Calculated properties

HfO2 (P42/nmc) | revTPSS | lowest zone-centre optic mode frequency (negative when imaginary): 97.15 cm⁻¹
GeSi (No. 187), -1.5% isotropic strain within the (10$\bar{1}$0) plane | PET-OMat-S (machine-learned potential) | lowest zone-centre optic mode frequency (negative when imaginary): 69.99 cm⁻¹